Computed values

At the PBE level, N5 Ta1 Ti2 V1 Zr1 (#44) shows a mean density of states in a window of roughly ±0.4 eV centred on E_F of 0.514 states/eV per atom, a spin polarization near E_F of 10.79 % and a maximum site-projected spin moment of 1.017 μ_B.
According to PBEsol, a neutral Hf vacancy in Ti2HfCN2 (P-3m1) (24-atom cell) has a mean density of states in a window of roughly ±0.4 eV centred on E_F of 0.205 states/eV per atom.